gamma-GaSe by HSE06 hybrid DFT → Eg (HSE06, freestanding monolayer) 2.93 eV